1. Br transfer from Al(N(CH₃)₂)2Br* to the Al-terminated γ-TiAl(110) surface to give Al(N(CH₃)₂)2* and Br*: harmonic transition-state theory on RPBE//rev-vdW-DF2 log10 k_fwd (s⁻¹) at 200 °C 9.8, log10 k_fwd (s⁻¹) at 300 °C 10.3, log10 k_fwd (s⁻¹) at 400 °C 10.7, common logarithm of the rate constant of the back reaction in s⁻¹ per site, at 300 °C and unit coverages 10.0, log10 of the reactive sticking coefficient at 300 °C 0.0
2. reaction cyclo[C(CH3)CH2CH2CH2CH2]* → cyclo[C(CH3)CH2CH2CH2CH]* + H* on Si-terminated ZrSi2(021) (axes c < a < b): harmonic transition-state theory on optB88-vdW//rev-vdW-DF2 (remark: the same calculation in rev-vdW-DF2 missed its lab check on barriers) log10 k_fwd (s⁻¹) at 200 °C -0.1, log10 k_fwd (s⁻¹) at 300 °C 2.0, log10 k_fwd (s⁻¹) at 400 °C 3.6, common logarithm of the rate constant of the back reaction in s⁻¹ per site, at 300 °C and unit coverages 2.0
3. dissociation of adsorbed CH₃NHCHCH₂ into adsorbed CH₃NHCHCH and H on the Co/Si-terminated CoSi(100) surface: harmonic transition-state theory on optB88-vdW//rev-vdW-DF2 (remark: the same calculation in rev-vdW-DF2 missed its lab check on barriers) log10 k_fwd (s⁻¹) at 200 °C 4.9, log10 k_fwd (s⁻¹) at 300 °C 6.6, log10 k_fwd (s⁻¹) at 400 °C 7.8, common logarithm of the rate constant of the back reaction in s⁻¹ per site, at 300 °C and unit coverages 9.1, log10 of the reactive sticking coefficient at 300 °C 0.0
4. IrCl₃(ad) + SiCl₃(ad) → IrCl₂(ad) + SiCl₄(ad) on IrSi(011) (Si termination, b < a < c): harmonic transition-state theory on rev-vdW-DF2 (remark: this method missed its lab check on barriers; a bond is so stretched that an adsorbate may be little more than its pieces; the barrier may be far too high, as the path may not begin at the reactant's lowest pose; the path may not begin at the reactant's pose; further bonds break past the saddle) log10 of the forward rate constant in site⁻¹ s⁻¹ at 200 °C and unit coverages -4.1, log10 of the forward rate constant in site⁻¹ s⁻¹ at 300 °C and unit coverages -1.2, log10 of the forward rate constant in site⁻¹ s⁻¹ at 400 °C and unit coverages 0.8
5. reaction cyclo[C(CH3)CH2CH2CHCH]* → MeCpH* + H* on Si-terminated PtSi(011) (axes b < a < c), MeCpH: 1-methylcyclopentadiene: harmonic transition-state theory on RPBE//rev-vdW-DF2 log10 k_fwd (s⁻¹) at 200 °C 4.7, log10 k_fwd (s⁻¹) at 300 °C 6.3, log10 k_fwd (s⁻¹) at 400 °C 7.5, common logarithm of the rate constant of the back reaction in s⁻¹ per site, at 300 °C and unit coverages 1.9
6. the reaction SiF3CH3* → SiF2CH3* + F* on Ru(0001): harmonic transition-state theory on optB88-vdW//rev-vdW-DF2 (remark: the same calculation in rev-vdW-DF2 missed its lab check on barriers; DFT didn't follow the whole path) log10 k_fwd (s⁻¹) at 200 °C 6.2, log10 k_fwd (s⁻¹) at 300 °C 7.1, log10 k_fwd (s⁻¹) at 400 °C 7.7, common logarithm of the rate constant of the back reaction in s⁻¹ per site, at 300 °C and unit coverages 10.4, log10 of the reactive sticking coefficient at 300 °C -5.1
7. the reaction Mo(C6H6)2* → Mo(cyclo[CCHCHCHCHCH])(C6H6)* + H* on Si-terminated tetragonal MoSi2(112) precovered with 15.7 Si per nm², 1.65 nm² cell: harmonic transition-state theory on RPBE//rev-vdW-DF2 (remark: the surface itself rearranges; the layer rearranges into a lower form than its reference; the search may have missed a lower arrangement of the layer; the layer is metastable; the barrier may be too low, as DFT didn't follow the whole path; no saddle, as the path falls straight to the products; may be too fast, as any rise to the separated fragments isn't counted) log10 k_fwd (s⁻¹) at 200 °C 10.4, log10 k_fwd (s⁻¹) at 300 °C 10.6, log10 k_fwd (s⁻¹) at 400 °C 10.9, log10 of the reactive sticking coefficient at 300 °C -5.5
8. cyclo[CH(O)CHCHCHCH]_ad + O_ad → cyclo[CCHCH(O)CHCH]_ad + OH_ad on the (321) surface of Mo: harmonic transition-state theory on rev-vdW-DF2 (remark: this method missed its lab check on barriers) log10 of the forward rate constant in site⁻¹ s⁻¹ at 200 °C and unit coverages -1.6, log10 of the forward rate constant in site⁻¹ s⁻¹ at 300 °C and unit coverages 1.0, log10 of the forward rate constant in site⁻¹ s⁻¹ at 400 °C and unit coverages 2.8, common logarithm of the rate constant of the back reaction in s⁻¹ per site, at 300 °C and unit coverages 5.7
9. CH₂OH(ads) → CHOH(ads) + H(ads) on Si-terminated NbSi₂(10-12): harmonic transition-state theory on rev-vdW-DF2 (remark: this method missed its lab check on barriers) log10 k_fwd (s⁻¹) at 200 °C 3.3, log10 k_fwd (s⁻¹) at 300 °C 5.1, log10 k_fwd (s⁻¹) at 400 °C 6.4
10. the reaction CHCHCCHCHC* → CCHCHC* + C2H2* on Co(0001): harmonic transition-state theory on r2SCAN+rVV10//rev-vdW-DF2 (remark: the same calculation in rev-vdW-DF2 missed its lab check on barriers; its magnetic state may differ from rev-vdW-DF2's) log10 k_fwd (s⁻¹) at 200 °C 3.5, log10 k_fwd (s⁻¹) at 300 °C 5.2, log10 k_fwd (s⁻¹) at 400 °C 6.4, common logarithm of the rate constant of the back reaction in s⁻¹ per site, at 300 °C and unit coverages 2.9
11. Al(C₂H₅)Cl₂(ads) → Al(C₂H₅)Cl(ads) + Cl(ads) on Al-terminated RuAl(100): harmonic transition-state theory on RPBE//rev-vdW-DF2 log10 k_fwd (s⁻¹) at 200 °C 8.3, log10 k_fwd (s⁻¹) at 300 °C 9.1, log10 k_fwd (s⁻¹) at 400 °C 9.7, common logarithm of the rate constant of the back reaction in s⁻¹ per site, at 300 °C and unit coverages 10.9, log10 of the reactive sticking coefficient at 300 °C 0.0
12. the reaction TiHN* → TiH* + N* on N/Ti-terminated TiN(100): harmonic transition-state theory on r2SCAN+rVV10//rev-vdW-DF2 (remark: the same calculation in rev-vdW-DF2 missed its lab check on barriers; the saddle has no imaginary mode on a rigid slab) log10 k_fwd (s⁻¹) at 200 °C -22.1, log10 k_fwd (s⁻¹) at 300 °C -16.0, log10 k_fwd (s⁻¹) at 400 °C -11.8, common logarithm of the rate constant of the back reaction in s⁻¹ per site, at 300 °C and unit coverages 11.0
13. reaction Al(CH3)2Cl* → Al(CH3)2* + Cl* on Al-terminated θ-CuAl2(001) precovered with 2.2 acac per nm², 1.83 nm² cell, acac: acetylacetonate: harmonic transition-state theory on rev-vdW-DF2 (remark: this method missed its lab check on clean surfaces' barriers; the surface itself rearranges; the layer has a lower arrangement that the search missed; the saddle has no imaginary mode on a rigid slab; may be too fast, as any rise to the separated fragments isn't counted) log10 k_fwd (s⁻¹) at 200 °C 4.1, log10 k_fwd (s⁻¹) at 300 °C 5.5, log10 k_fwd (s⁻¹) at 400 °C 6.5
14. CHCHCHCCH* → CHCHCHC* + CH* on Si-terminated CoSi₂(111): harmonic transition-state theory on optB88-vdW//rev-vdW-DF2 (remark: the same calculation in rev-vdW-DF2 missed its lab check on barriers; the surface itself rearranges) log10 k_fwd (s⁻¹) at 200 °C -8.0, log10 k_fwd (s⁻¹) at 300 °C -4.3, log10 k_fwd (s⁻¹) at 400 °C -1.7, common logarithm of the rate constant of the back reaction in s⁻¹ per site, at 300 °C and unit coverages 8.6
15. SiHCl₃(a) → SiHCl₂(a) + Cl(a) on the W(110) facet: harmonic transition-state theory on r2SCAN+rVV10//rev-vdW-DF2 (remark: the same calculation in rev-vdW-DF2 missed its lab check on barriers; it probably has a faster way to split; the saddle is mainly another motion than the bond's breaking) log10 k_fwd (s⁻¹) at 200 °C 11.5, log10 k_fwd (s⁻¹) at 300 °C 11.7, log10 k_fwd (s⁻¹) at 400 °C 11.8, common logarithm of the rate constant of the back reaction in s⁻¹ per site, at 300 °C and unit coverages -14.7, log10 of the reactive sticking coefficient at 300 °C 0.0
16. cyclo[CCH₂CH₂CCHCH₂CH₂CH]* → cyclo[CCCH₂CH₂CCHCH₂CH₂]* + H* on Ir(211): harmonic transition-state theory on rev-vdW-DF2 (remark: this method missed its lab check on barriers) log10 k_fwd (s⁻¹) at 200 °C 13.0, log10 k_fwd (s⁻¹) at 300 °C 13.1, log10 k_fwd (s⁻¹) at 400 °C 13.1, common logarithm of the rate constant of the back reaction in s⁻¹ per site, at 300 °C and unit coverages 4.4